First-principles data

Within r²SCAN+rVV10 shifted to the HSE06 gap, TlAgTe (space group Pnma) is found to have a long-wavelength limit of the optical refractive index n∞ of 3.78, an optical dielectric constant of 14.3, a n at 589 nm of 4.96, a long-wavelength birefringence of 0.265, a birefringence (λ = 589 nm) of 0.758 and a photon energy at which the direct absorption coefficient reaches 1 μm⁻¹ of 1.31 eV. Within r²SCAN shifted to the HSE06 gap, trigonal Cs3CaCd2F9 (space group P-3m1) is found to have a long-wavelength limit of the optical refractive index n∞ of 1.54, an optical dielectric constant of 2.38, a n at 589 nm of 1.55, a long-wavelength birefringence of 0.000, a birefringence (λ = 589 nm) of 0.000 and an Abbe no. of 79. Within r²SCAN shifted to the HSE06 gap, rhombohedral K3Ac3NpO8 (space group R-3m) is found to have a long-wavelength limit of the optical refractive index n∞ of 1.79, an optical dielectric constant of 3.20, a n at 589 nm of 1.82, a long-wavelength birefringence of 0.104, a birefringence (λ = 589 nm) of 0.110 and an Abbe no. of 30. Within r²SCAN+rVV10 shifted to the HSE06 gap, monoclinic K2AgAuS2 (space group C2/m) is found to have a long-wavelength limit of the optical refractive index n∞ of 2.18, an optical dielectric constant of 4.76, a n at 589 nm of 2.30, a long-wavelength birefringence of 0.367, a birefringence (λ = 589 nm) of 0.438 and an Abbe no. of 13.